DFT results

* In4ScAl3N8 (space group Cm): DFT-PBE mean distance between the scandium site and the 4 closest atoms 2.120 Å